Computed values

A two-dimensional (2D) nanosheet of Bi₄Sb₂Te₉ was studied in GGA-PBEsol, where its VBM depth below vacuum equals 5.16 eV.

An Ag-on-Cu substitution in L10 AuCu in P4/mmm (6.25% Ag) was studied in revPBE, where its density of states N(E) averaged over approximately E_F ± 0.4 eV equals 0.277 states/eV per atom.

A (11-20)-oriented surface of ordered Cs₀.₅Rb₀.₅I in R-3m (10.8 Å film) was studied in HSE06@PBE, where its theoretical VBM–CBM gap equals 4.32 eV.

Within DFT-LDA, a Bi-on-Zn substitution in ordered Zn₀.₅Cd₀.₅Te in P-4m2 (1 in 8) is found to have a ΔE_sub of 2.11 eV.

Within SevenNet-l3i5 (machine-learned potential), CdZn3S2O2 in Amm2 is found to have a ΔH_f of -0.98 eV per atom.

Within GGA-PBEsol, a (11-20)-oriented surface of Zr₂CSn MAX phase in P6₃/mmc (5.0 Å film) is found to have a density of states N(E) averaged over approximately E_F ± 0.2 eV of 0.621 states/eV per atom.

Within GGA-PBEsol, a (001)-oriented surface of NaCl-type LuBi (12.3 Å film) is found to have a surface energy σ of 0.58 J/m2.

Within WC, a Si-on-Al substitution in ordered Al₀.₂₅Ga₀.₇₅P in P-43m (1 in 4) (remark: doubtful: it includes the strain energy of another functional's geometry) is found to have a ΔE_sub of 1.72 eV.

Within GGA-PBEsol, a neutral Hf vacancy defect (site 1 of 2) in Hf₂Zr₂C₃ in R3m (28-atom cell, from the pure elements) is found to have a formation energy of 8.33 eV.

Y₂HfB₆ in R-3m was studied in r²SCAN, where its volume equals 11.3 Å³/atom.

Within PET-OMat-S (machine-learned potential), TiReSi in P-62m is found to have a ΔH_f of -0.72 eV per atom.

Hg3Zn3TeSe5 in P31m was studied in PET-MAD-S 1.6 (machine-learned potential), where its shear modulus (VRH average) equals 18.23 GPa, its E_VRH equals 48.78 GPa, its maximum zone-centre phonon frequency ω_max of the modelled cell equals 203.5 1/cm and its mixing energy relative to HgZnSe₂ and HgZnTe₂ in the P3m1 structure equals -0.891 meV/atom.

Within SevenNet-l3i5 (machine-learned potential), ordered Hf₀.₇₅Zr₀.₁₂₅Ti₀.₁₂₅N in Cm is found to have a shear modulus (VRH average) of 129.7 GPa, an E_VRH of 336.2 GPa, a maximum zone-centre phonon frequency ω_max of the modelled cell of 635.1 1/cm, a mixing energy relative to Hf₃ZrN₄ and Hf₃TiN₄ in the Imm2 structure of 3.254 meV/atom, a ν_VRH of 0.296 and a polycrystalline longitudinal sound velocity of 6.142 km/s.

A (010)-oriented surface of Ta₃CN₂ in Amm2 (13.7 Å film) was studied in DFT-LDA, where its density of states N(E) averaged over approximately E_F ± 0.2 eV equals 0.380 states/eV per atom.

A neutral Se vacancy defect (site 3 of 4) in ordered Ta₀.₂₅Nb₀.₇₅Se₂ in P2/m (24-atom cell) was studied in WC, where its density of states N(E) averaged over approximately E_F ± 0.4 eV equals 0.645 states/eV per atom.

Al₃Ga₃P₂As₃Sb in Cm was studied in r²SCAN, where its mean Ga–neighbor distance (4 nearest neighbors) equals 2.461 Å and its mean Al–neighbor distance (4 nearest neighbors) equals 2.463 Å.